Simulation summary

| Crystal | Symmetry | Case | Functional | Remark | Total magnetic moment per atom [μB per atom] | measured |
|---|---|---|---|---|---|---|
| gadolinium copper oxide (GdCuO₂) | - | (112̄0) slab, ~7 Å thick, indexed on the ordered crystal's axes, outermost Gd replaced by Ga | DFT (r2SCAN) | - | 0.9 | - |
| Fe₃Pt₂ intermetallic | I4/mmm, tetragonal | (0 0 1) slab, t_film = 9.2 Å | DFT (r2SCAN) | - | 2.1 | - |
| NiPd₇Cu₂Ag₂ intermetallic | P1, triclinic | - | DFT (PBEsol) | - | 0.1 | - |
| IrCo2Ag | R-3m | (11-20) surface, 6.6 Å film | DFT (r2SCAN) | - | 1.1 | - |
| Pb2FeNbO6 | Fm-3m | - | DFT (r2SCAN) | - | 0.5 | - |
| VMnFeGa | F-43m | (110) surface, 4.0 Å film | DFT (PBEsol) | doubtful | 0.6 | - |
| RhCo₂ intermetallic | P4/nmm, tetragonal | (1 0 0) slab, t_film = 10.3 Å | hybrid DFT (HSE06) | - | 1.7 | - |
| Mn2SSe2 | R-3m | sheet, 1 layer | DFT-LDA | - | 1.3 | - |
| rubidium titanium selenide (RbTiSe₂) | - | (001) slab, ~8 Å thick, indexed on the ordered crystal's axes, outermost Se replaced by S | hybrid DFT (HSE06) | - | 0.2 | - |
| barium thulium copper oxide (Ba₂TmCu₃O₆) | P4/mmm, tetragonal | - | hybrid DFT (HSE06) | - | 0.3 | - |
| MnP-type FeAs | Pnma | (001) surface, 8.9 Å film | DFT (PBEsol) | not the ground state; doubtful | 0.3 | - |
| Pt7Ni2 | - | (11-20) film, about 7 Å thick ({211} on the underlying cubic axes) | HSEsol | - | 0.5 | - |
| URh2Ge2 | P4/nmm | - | r2SCAN+SOC | not the ground state | 0.5 | - |
| Ru₂Ir₃Co₂ intermetallic | C2/m, monoclinic | (0 0 1) slab, t_film = 15.6 Å | DFT (r2SCAN) | - | 0.7 | - |
| TaCo₂Ni intermetallic | - | (100) slab, about 9 Å thick, with iridium in place of the outermost cobalt | HISS | - | 0.5 | - |
| chromium bromide (CrBr₂) | P4₂/mnm, tetragonal | (0 0 1) slab, t_film = 9.4 Å | DFT (r2SCAN) | - | 1.3 | - |
| (1 1 0)-oriented B2 ScCo surface | - | t_film = 10.9 Å | HSE03 | - | 0.2 | - |
| VCr₄Al intermetallic | P4/mmm, tetragonal | (1 0 1) slab, t_film = 8.2 Å | DFT (PBEsol) | - | 0.0 | - |
| cesium potassium molybdenum bromide (Cs₂KMoBr₆) | Fm3̄m, cubic | - | optPBE-vdW | - | 0.3 | - |
| Co | P6/mmm, hexagonal | - | DFT-LDA | - | 1.6 | Co (phase not stated): saturation moment per atom = 1.72 μB (at absolute zero) |
| NbMoAl₆ intermetallic | C2/m, monoclinic | (0 1 0) slab, t_film = 5.8 Å | DFT (r2SCAN) | - | 0.0 | - |
| CoPd₃Ni₃ intermetallic | R3m, rhombohedral | (112̄0) slab, t_film = 3.9 Å | DFT (PBEsol) | - | 0.8 | - |
| HfMn2P2 | I4/mmm | (100) surface, 3.8 Å film | DFT-LDA | - | 0.8 | - |
| cesium manganese bromide (Cs₂MnBr₆) | Fm3̄m, cubic | - | TASK | - | 0.3 | - |
| (101̄0)-oriented Mn₆Ge₂P surface | P6̄2m, hexagonal | t_film = 5.5 Å | hybrid DFT (HSE06) | - | 2.6 | - |
| DyNbO4 | C2/c | (010) surface, 10.9 Å film | DFT (PBEsol) | - | 0.8 | - |
| Fe₂Al intermetallic | I4/mmm, tetragonal | (1 0 0) slab, t_film = 4.3 Å | r2SCAN+rVV10 | - | 1.9 | - |
| TiVRhGa intermetallic | F4̄3m, cubic | - | DFT-LDA | - | 0.7 | - |
| iron cobalt silicide (Fe₄CoSi) | P4/mmm, tetragonal | (1 1 0) slab, t_film = 7.9 Å | HISS | - | 2.2 | - |
| MoRu2Co | P-6m2 | - | DFT (PBEsol) | - | 0.3 | - |
| Fe₄Co intermetallic | Fmmm, orthorhombic | - | r2SCAN+rVV10 | - | 2.5 | - |
| CoNi | P-6m2 | - | TASK | - | 1.3 | CoNi (Fm-3m): saturation moment per atom = 1.2 μB (extrapolated to 0 K and infinite field, magnetic induction) |